With r2SCAN, we obtain for the Rh-Ni-Al compound Rh$_{2}$NiAl$_{4}$ in R-3m (-4.5% equibiaxial strain in (0001)) a mean atomic volume of 13.5 Å³/atom.

With HSE06+D3(BJ), we obtain for SSe$_{7}$Sn$_{3}$Ti in Pm (biaxially strained by -2.4% in the (001) plane, cell otherwise fixed) a computed VBM–CBM gap of 0.00 eV.

With r2SCAN, we obtain for the La-Ru-Al-Ga compound La$_{4}$Ru$_{4}$AlGa in C2 (+2.4% equibiaxial strain in (100)) a mean atomic volume of 22.7 Å³/atom.

With LDA, we obtain for ZnGaAlSe3Te in P1 a computed VBM–CBM gap of 1.45 eV.